Simulation summary

With RPBE, we obtain for P at the Ir(111)/β-Si$_3$N$_4$(0001) coincidence interface (areal solute density 1/1.60 nm⁻², commensurate 25:3 surface cells, θ = 30°, ε(Si$_3$N$_4$) = 3.2%, 3.2%) (remark: the same calculation in r2SCAN missed its lab check; an idealized interface, with no sites tried inside the Si3N4; includes a transfer of charge that parted faces wouldn't have) a Rice-Wang change in the work of separation per solute atom (negative if embrittling) (solute on the Si3N4 fracture surface) of 0.88 eV.

With RPBE, we obtain for Ti at the Σ3 (110) twist grain boundary in bcc Mo (one solute atom per 0.84 nm²) (remark: only its sign in r2SCAN was checked against measurements) a Rice-Wang change in the work of separation per solute atom (negative if embrittling) (solute at its most stable site on either fracture surface) of -0.19 eV.

With DFT (PBEsol), we obtain for N segregant at the Ti-terminated Cu(111)/TiN(111) coincidence interface (areal solute density 1/0.66 nm⁻², commensurate 4:3 surface cells, θ = 30°, ε(TiN) = -2.4%, -2.4%) (remark: the same calculation in r2SCAN missed its lab check; an idealized interface, with no sites tried inside the TiN; the conductor would break within itself first) a Rice-Wang change in the work of separation per solute atom (negative if embrittling) (solute on the Cu fracture surface) of 2.31 eV.

Calculations on Ru-site Cl at the commensurate RuAl(110)/3C-SiC(111) heterointerface, Si-terminated on the SiC side (areal solute density 1/1.64 nm⁻², commensurate 13:20 surface cells, θ = 16.1°, ε(SiC) = 0.8%, -1.3%) with DFT (PBEsol) (remark: the same calculation in r2SCAN missed its lab check; an idealized interface, with no sites tried inside the SiC; includes a transfer of charge that parted faces wouldn't have) yield a Rice-Wang change in the work of separation per solute atom (negative if embrittling) (solute on the SiC fracture surface) of -3.51 eV.